When a 2D sheet of thallous oxide is calculated with WC, the CBM depth below vacuum is 4.2 eV.